First-principles data

formula	space group	system	method	Bader charge of Br [e]	Bader volume of Br [Å³]
intermetallic Ni2Al3	P-3m1	Br_{i} diffusion, at rest Br takes a site of Ni and pushes that atom out, at the highest saddle for diffusion in three dimensions, Br next to 5 Ni and 4 Al, host Al/Ni displaced off the lattice sites	DFT (r2SCAN)	-0.67	19.4